With HSEsol, we obtain for CdPb4Se2Te3 in #12 (external pressure of 1.5 GPa) a calculated smallest direct gap of 1.188 eV. With PET-OMat-S (machine-learned potential), we obtain for Rh4CoPtAl6 in #123 a volume of 13.4 Å³/atom. Calculations on Cs2GaH4F in P4/mmm with r²SCAN+D3(BJ) yield a volume of 20.0 Å³/atom. Calculations on Pb4MgS3Se2 in #107 (shear strain of +4.5% between the [100] and [001] directions) with AM05 (remark: doubtful: the cells may differ in a second way, such as a distortion that only some of them made, so their differences needn't come from the stated change) yield a hole mass (harmonic mean over directions) of 0.278 m_e. Calculations on Ag3CuY4Te8 in #81 (keeping the Ag3CuIn4Te8 lattice) with B1WC yield a calculated band gap of 2.20 eV. With PBEsol, we obtain for CrCuAl in #107 (remark: not the ground state; doubtful) a density of states within about 0.2 eV of the Fermi level of 0.786 states/eV per atom, a mean Fermi velocity of 2.549 10⁵ m/s, an elastic constant C11 of 319.8 GPa, an elastic constant C12 of 57.19 GPa, an elastic constant C13 of 134.4 GPa and an elastic constant C33 of 234.9 GPa. Calculations on InGa3As2Bi2 in #25 with r2SCAN yield a density of states within about 0.2 eV of the Fermi level of 0.029 states/eV per atom. Calculations on Ba2CaMgCd2N2As2 in #8 with HSE06 yield a density of 5.583 g/cm³, a mean distance to the nearest neighbour of 2.445 Å, a lattice constant a of 15.52 Å, a lattice constant b of 4.055 Å, a lattice constant c of 7.011 Å and a β of the conventional cell of 91.24 °. With PET-OMat-S (machine-learned potential), we obtain for ScAg2O4 in #88 (-2% biaxial strain parallel to (001)) a volume of 11.6 Å³/atom. With HSE06, we obtain for Ga4Al3InAs6Sb2 in #8 (uniaxially strained by +1.2% along [100]) a calculated smallest direct gap of 0.976 eV, a hole mass (harmonic mean over directions) of 0.183 m_e, an energy relative to the unstrained cell of 1.137 meV/atom and a uniaxial stress, positive in tension of 1.228 GPa. Calculations on C14H12N2O4 in #2 (external pressure of 3 GPa) with TASK yield a calculated smallest direct gap of 2.380 eV. Calculations on NaTaI6 in #12 with MGGAC yield a calculated band gap of 1.48 eV.